B3LYP-D4/C-PCM with no outer waters predicts that [Sn(C$_{6}$H$_{4}$O$_{2}$)(OH)$_{3}$(H$_{2}$O)]⁻ in aqueous solution (octahedral, singlet, ligand bound by 2 phenolic O; ligand, in any protonation state: catecholate) has a shortest bond length from Sn to the ligand's phenolic O of 2.090 Å, a longest bond length from Sn to the ligand's phenolic O of 2.096 Å, a shortest bond distance r(Sn–OH) of 2.028 Å, a maximum Sn–OH bond distance of 2.043 Å and a Sn–OH₂ distance of 2.403 Å.